## K2CeDySe4 in P2/m
r²SCAN+rVV10 results
net moment without the 4f moments of Dy: 1 μB per formula unit
magnetisation without the 4f moments of Dy: 0.049 T

## Eu2DyNbO6 in I4/m
r2SCAN results
net moment without the 4f moments of Dy: 14 μB per formula unit
magnetisation without the 4f moments of Dy: 1.17 T